DFT-HSE06 predicts that a V_C-Al_C pair in cubic C (carbon) (Fd-3m, no. 227) (charge -1, spin 1, about D3d symmetry, nucleus: C with 3 C at 1.51 to 1.52 Å and 1 Al at 2.02 Å, with the most spin, mean of 6 alike) has an isotropic HFCC for ¹³C of 47.2 MHz, a dipolar ¹³C hyperfine coupling constant T (A∥ = a_iso + 2T) of 13.7 MHz, an atomic spin population (Voronoi partitioning) of 0.238 electrons, a spin-up minus spin-down s occupation in the atom's PAW sphere of 0.018 electrons and a PAW-sphere p spin population of the atom of 0.149 electrons. DFT-HSE06 predicts that Rh_Si in 4H-carborundum (4H polytype, charge -2, spin 3/2, on the hexagonal site of Si, about C3v symmetry, nucleus: C with 4 Si at 1.86 to 1.91 Å, 4.77 Å from the atom with the most spin, mean of 9 alike) has an isotropic HFCC for ¹³C of 5.86 MHz, a dipolar ¹³C hyperfine coupling constant T (A∥ = a_iso + 2T) of 0.72 MHz, an atomic spin population (Voronoi partitioning) of 0.019 electrons, a spin-up minus spin-down s occupation in the atom's PAW sphere of 0.003 electrons and a PAW-sphere p spin population of the atom of 0.010 electrons.